Computed values

ordered Hf$_{1.5}$Zr$_{1.5}$GaO (Cm) by DFT (r2SCAN) → average bond length from Zr to its 2 closest atoms 2.280 angstrom, average bond length from Hf to its 2 closest atoms 2.305 angstrom